First-principles data

r2SCAN gives cubic Laves phase LaNi₂ a lowest optical-branch frequency at the BZ center (negative for an imaginary mode) of 98.82 1/cm.